First-principles data

LDA predicts that rhombohedral ordered In0.5Ga0.5S (R3m, No. 160) has a ΔH_f of -0.6 eV per atom.
HSE06 gives monoclinic Ge3MoSiTi (C2, No. 5) (remark: doubtful: it includes the strain energy of another functional's geometry) a ΔH_f of -0.3 eV per atom.
HSE06+D3(BJ) gives trigonal HfMoS3Te (P3m1, No. 156) (4 GPa) a calculated E_gap of 0.0 eV.
HSE06 gives orthorhombic K2MgNa2P4Zn3 (Fmm2, No. 42) a bulk modulus B_0 of 30 GPa.